Calculated properties

HF on Mo(111) was studied in r²SCAN+rVV10//rev-vdW-DF2 (remark: the same calculation in rev-vdW-DF2 missed its lab check on binding energies), where its Gibbs adsorption energy within the harmonic approximation at 200 °C and 10 Pa equals 0.33 eV, its Gibbs adsorption energy within the harmonic approximation at 300 °C and 10 Pa equals 0.53 eV and its Gibbs adsorption energy within the harmonic approximation at 400 °C and 10 Pa equals 0.73 eV.